DFT results

crystal, system, method, remark, "log10 D_eff [cm²/s] (T = 100 °C, E_F = CBM, trapping at q = 0)", "log10 D_eff [cm²/s] (T = 200 °C, E_F = CBM, trapping at q = 0)", "log10 D_eff [cm²/s] (T = 300 °C, E_F = CBM, trapping at q = 0)", "log10 D_eff [cm²/s] (T = 400 °C, E_F = CBM, trapping at q = 0)"
oxygen vacancy (V_O) in low-density amorphous InGaZnO4 (ρ = 5.53 g/cm³), "168-atom supercell, sample 2", HSE06 + transition-state theory with r²SCAN prefactors, a learned potential made the glass; not checked against measurements, -23.2, -18.8, -16.0, -14.0